Rh(acac)(CO)₂(ads) → Rh(CH₃C(O)CHC(CH₂)O)(CO)₂(ads) + H(ads) on Rh(211) at a preadsorbed O coverage of 7.9 nm⁻² (1.78 nm² cell, acac: acetylacetonate) was studied in optB88-vdW//rev-vdW-DF2 (remark: the same calculation in rev-vdW-DF2 missed its lab check on clean surfaces' barriers; the surface itself rearranges; the layer rearranges into a higher form than its reference, and a lower one may exist), where its activation energy from the adsorbed reactant equals 1.23 eV.

Within RPBE//rev-vdW-DF2, the reaction Ir(MeCp)(chd)* → Ir(cyclo[C(CH2)CHCHCHCH])(chd)* + H* on Ir(211) precovered with 1.6 (MeCp) per nm² (1.82 nm² cell, chd: 1,3-cyclohexadiene) (remark: an adsorbate's ring lies on the surface, and has nearly left its metal; the reactant is unbound in this method, so this means little) is found to have an activation energy from the adsorbed reactant of 0.00 eV.

Within RPBE//rev-vdW-DF2, splitting of Al(CH₃)Cl₂* into AlCl₂* + CH₃* on the mixed aluminum/ruthenium-terminated RuAl(110) surface is found to have an activation energy from the adsorbed reactant of 0.36 eV and a transition-state energy relative to the gas-phase reactant of -0.71 eV.

the reaction Ru(EtCp)(dmpd)* → Ru(CH3C(CH)CHC(CH2)CH3)(EtCp)* + H* on Ru(10-15) precovered with 5.9 CO per nm² (1.69 nm² cell, dmpd: 2,4-dimethylpentadienyl) was studied in RPBE//rev-vdW-DF2 (remark: the barrier may be too high, as the path starts above the reactants' lowest state; the reactant is unbound in this method, so this means little; the top lies below the separated reactants or products), where its activation energy from the adsorbed reactant equals -0.57 eV.

Within rev-vdW-DF2, the reaction Hf(NH2)I3* → HfI3* + NH2* on Hf/N-terminated HfN(100) (remark: this method missed its lab check) is found to have an activation energy from the adsorbed reactant of 1.43 eV.

N₂O* → NO* + N* on acac-precovered Mo(110) (2.3 acac/nm²) (1.75 nm² cell, acac: acetylacetonate) was studied in rev-vdW-DF2 (remark: this method missed its lab check on clean surfaces' barriers; the layer rearranges into a higher form than its reference, and a lower one may exist; an adsorbed state may be short-lived; it may split as it lands; the layer has a lower arrangement that the search missed; the barrier may be too high, as the path starts above the reactants' lowest state), where its activation energy from the adsorbed reactant equals 0.77 eV.

Within optB88-vdW//rev-vdW-DF2, the reaction Al(iPr-amd)Cl* → AlCl* + iPr-amd* on Al/Cu-terminated η2-CuAl(001) (axes b < c < a) (iPr-amd: N,N'-diisopropylacetamidinate) (remark: the same calculation in rev-vdW-DF2 missed its lab check; DFT didn't follow the whole path) is found to have an activation energy from the adsorbed reactant of 1.50 eV.

Within rev-vdW-DF2, Ni(CO)₃* dissociation to Ni(CO)₂* + CO* on Ni₂Al₃(101̄1)-Al (remark: this method missed its lab check; a bond is so stretched that an adsorbate may be little more than its pieces) is found to have an activation energy from the adsorbed reactant of 0.26 eV.

Within RPBE//rev-vdW-DF2, the reaction Al(hfac)Cl* → AlCl* + hfac* on Al/Cu-terminated θ-CuAl2(101) (hfac: hexafluoroacetylacetonate) (remark: the saddle has no imaginary mode on a rigid slab) is found to have an activation energy from the adsorbed reactant of 1.39 eV.

the surface reaction Mo(NH₂)(PF₃)₃(ads) → Mo(NH₂)(PF₃)₂(ads) + PF₃(ads) on Mo/N-terminated β-Mo₂N(001) was studied in optB88-vdW//rev-vdW-DF2 (remark: the same calculation in rev-vdW-DF2 missed its lab check; further bonds break past the saddle), where its activation energy from the adsorbed reactant equals 0.94 eV.

Within rev-vdW-DF2, the reaction (Cp)* → cyclo[CCHCHCHCH]* + H* on Si-terminated HfSi(210) (axes b < c < a) (remark: this method missed its lab check) is found to have an activation energy from the adsorbed reactant of 1.38 eV.